Simulation summary

Calculations on GaGeBi2 [P63/mmc] with r²SCAN+rVV10 yield a formation energy of 0.20 eV/atom.
With r²SCAN+rVV10, we obtain for orthorhombic YMgAsSe [Pmmn] a formation energy of -1.59 eV/atom.
With r²SCAN+U, we obtain for SrZnNiO3 [C2/m] a formation energy of -1.95 eV/atom.
Calculations on triclinic Ge3MoN3 [P-1] (NSP calculation) with r2SCAN yield a formation energy of -0.19 eV/atom.
Calculations on triclinic Ti2VTeSe4 [P1] with r²SCAN+rVV10 yield a formation energy of -1.15 eV/atom.
Calculations on Sr2Zn2SiN4 [Ccce] with r2SCAN yield a formation energy of -0.78 eV/atom.
With r²SCAN+rVV10, we obtain for hexagonal KBiSe2 [P63/mmc] a formation energy of -0.92 eV/atom.
Calculations on monoclinic ZnGa2SiS6 [C2] (NSP calculation) with r²SCAN+rVV10 yield a formation energy of -0.84 eV/atom.
With r²SCAN+U, we obtain for trigonal SrFe4O7 [P-31c] a formation energy of -1.96 eV/atom.
Calculations on monoclinic GaAl(AsO4)2 [P21/m] with HSE06 yield a formation energy of -1.78 eV/atom.
With r²SCAN+U+rVV10, we obtain for rhombohedral CoB2O3F(NO3) [R3] a formation energy of -1.71 eV/atom.
Calculations on BaNb2Co2As4 [Imma] with r2SCAN yield a formation energy of -0.62 eV/atom.
With r2SCAN, we obtain for trigonal WNF [P3] a formation energy of -1.33 eV/atom.
With r2SCAN, we obtain for orthorhombic CoTi2WN5 [Pmn21] a formation energy of -1.02 eV/atom.
Calculations on Ga2SiTe5 [Cmc21] with r²SCAN+rVV10 yield a formation energy of -0.25 eV/atom.
Calculations on monoclinic Y4AgGa3 [P21/m] with r2SCAN yield a formation energy of -0.62 eV/atom.
Calculations on triclinic V3O7 [P1] with r2SCAN yield a formation energy of -2.47 eV/atom. Experiment gives V3O7 (C2/c) a formation enthalpy of -2327.9 kJ/mol (298 K).
With r2SCAN, we obtain for BaSrHf2N4 [Cmc21] a formation energy of -1.40 eV/atom.
With r²SCAN+rVV10, we obtain for monoclinic Bi2SnS5 [C2/m] a formation energy of -0.46 eV/atom.
Calculations on triclinic Ta21Os8C18 [P-1] (NSP calculation) with r2SCAN yield a formation energy of -0.53 eV/atom.
With r2SCAN, we obtain for orthorhombic Sr2NiGa5Si [Cmcm] a formation energy of -0.49 eV/atom.
With r²SCAN+U, we obtain for monoclinic PdTiO2 [Pm] a formation energy of -2.36 eV/atom.
Calculations on ScGaHfO5 [P2/m] with r²SCAN+rVV10 yield a formation energy of -3.30 eV/atom.
With r²SCAN+rVV10, we obtain for orthorhombic Ni3GeS5 [Pmn21] a formation energy of -0.44 eV/atom.
With r²SCAN+rVV10, we obtain for monoclinic AuNbSe4 [P21/c] (NSP calculation) a formation energy of -0.54 eV/atom.
Calculations on AlTiSe3 [Pnma] with r²SCAN+rVV10 yield a formation energy of -1.18 eV/atom.
With r²SCAN+U+rVV10, we obtain for orthorhombic CoSbO3 [Pca21] a formation energy of -1.43 eV/atom.
Calculations on tetragonal Nb4Fe4BeAl15 [P-4m2] with r2SCAN yield a formation energy of -0.36 eV/atom.
Calculations on monoclinic InTaO [Cm] with r2SCAN yield a formation energy of -1.42 eV/atom.
Calculations on orthorhombic V3In2Sn5 [Fmm2] with r2SCAN yield a formation energy of 0.14 eV/atom.
With r²SCAN+U, we obtain for orthorhombic CuSiO3 [Pbam] a formation energy of -2.16 eV/atom.
Calculations on tetragonal Ni2SeS [P4/nmm] with r²SCAN+rVV10 yield a formation energy of -0.29 eV/atom.